amorphous SiO2 with 4.1 OH/nm², bis(tert-butylimido)bis(dimethylamido)molybdenum adsorbed on a full inhibitor layer of bis(dimethylamino)dimethylsilane (bound by SiMe2(NMe2)2 + H* → SiC4H12N* + C2H7N; 2.1 per nm²), 1.45 nm² cell by r2SCAN+rVV10 (remark: not checked against measurements; one patch of a glass that a learned potential made; the slab has a lower form) → adsorption energy of the intact molecule, negative when bound -0.79 eV